Within r2SCAN+rVV10, a surface As atom (bonded to 2 Ga, and to O of the adsorbate; 1.3 Å above the adsorbate-free surface's top heavy atom) beside intact adsorbed O3 on bare GaAs(110) surface (coverage 0.74 per nm²) (remark: at best metastable, as a reacted form is lower; a bond of the surface opens) is found to have a shortest bond length As-Ga of 2.48 Å, a longest bond length As-Ga of 2.55 Å and a bond length As-O (to the adsorbate) of 1.90 Å.